Computed values

* otherwise H-terminated Ge(001)-(2×1), reaction SiCl4(g) → SiCl3* + Cl* (dissociative adsorption) at the two atoms of one dimer (bare Ge and bare Ge), surface cell area 2.56 nm²: HSE06-D3(BJ)//r2SCAN+rVV10 with a ωB97M-V cluster correction (remark: not checked against measurements) adsorption energy prior to reaction, negative for binding -0.59 eV, overall reaction energy, from the separated reactants to the product -1.94 eV